Ba2LuReO6 (Fm-3m) | r2SCAN meta-GGA | total magnetic moment per atom: 0.00 μ_B/atom
C7H11N3O5 (P21) | r²SCAN+rVV10 | mean atoms-in-molecules (AIM) charge on C: 0.91 e | mean atoms-in-molecules (AIM) charge on H: 0.25 e | mean atoms-in-molecules (AIM) charge on O: -1.20 e | mean atoms-in-molecules (AIM) charge on N: -1.02 e
HgCa2Br6 (C2/m) | r²SCAN with spin–orbit coupling | energy separation of the spin-split valence bands: 0.00 meV | spin-splitting parameter α of the valence band: 0.00 eV Å | conduction-electron spin splitting: 0.00 meV | linear spin-splitting coefficient of the conduction band: 0.00 eV Å
Pt3Rh8 (C2/m) | r2SCAN meta-GGA | Rh 4d projected DOS at the Fermi level (states/eV per Rh atom): 1.44 | Pt 5d projected DOS at the Fermi level (states/eV per Pt atom): 1.01
InSc2C (P63/mmc) | r2SCAN meta-GGA | electric field gradient Vzz at Sc: 1.35 ×10²¹ V/m² | asymmetry parameter of the electric field gradient at Sc: 0.00 | Sc NQCC (absolute value): 7.17 MHz | highest Sc NQR frequency: 1.54 MHz | electric field gradient Vzz at In: -32.2 ×10²¹ V/m² | asymmetry parameter of the electric field gradient at In: 0.00
Ga2CuSc2 (C2/m) | r2SCAN meta-GGA | 400–700 nm absorption cross section per volume of a sphere in water in the small-particle limit: 21 μm²/μm³ | 700–1350 nm absorption cross section per volume of a sphere in water in the small-particle limit: 6.0 μm²/μm³
B2 MgTm (Pm-3m) | r2SCAN meta-GGA | Tm 5d projected DOS at the Fermi level (states/eV per Tm atom): 1.74
Ga7Sr2Ge (P-4m2) | r2SCAN meta-GGA | electric field gradient Vzz at Sr: 1.30 ×10²¹ V/m² | asymmetry parameter of the electric field gradient at Sr: 0.47 | Sr NQCC (absolute value): 9.56 MHz | highest Sr NQR frequency: 1.56 MHz | electric field gradient Vzz at Ge: -9.86 ×10²¹ V/m² | asymmetry parameter of the electric field gradient at Ge: 0.00
AuBaN (C2/m) | r²SCAN+rVV10 | average QTAIM atomic volume of Ba: 26.5 Å³ | average QTAIM atomic volume of Au: 28.7 Å³ | average QTAIM atomic volume of N: 16.2 Å³
Hf3NiAu2Al3 (P-62m) | r2SCAN meta-GGA | electronic density of states N(EF) with SO coupling: 0.35 per eV per atom
TiZr6Hf (Amm2) | r2SCAN meta-GGA | electronic density of states N(EF) with SO coupling: 0.78 per eV per atom | cohesive energy per atom with spin-orbit coupling (SOC): 5.49 eV per atom
MnV5P6O24 (P1) | r²SCAN+U | volume: 12.0 A^3/atom
TaNpCe2N6 (P21/c) | r2SCAN meta-GGA | DOS at the Fermi level: 0.66 per eV per atom
Rb2LiScF6 (Fm-3m) | r²SCAN shifted to the HSE06 gap | static refractive index n(0): 1.48 | electronic dielectric constant: 2.19 | optical constant n at 589 nm: 1.49 | Abbe number Vd: 99 | direct optical absorption onset E_onset at 1 μm⁻¹: 9.46 eV | calculated absorption onset relative to the band gap: 0.07 eV
C7H6AgI2NS (P21/c) | r²SCAN+rVV10 | electric field gradient Vzz at S: 16.8 ×10²¹ V/m² | asymmetry parameter of the electric field gradient at S: 0.52 | S NQCC (absolute value): 28.2 MHz | highest S NQR frequency: 14.7 MHz
Co2CdBr6 (C2/m) | r²SCAN+U+rVV10 | electron effective mass m*: 7.30 m₀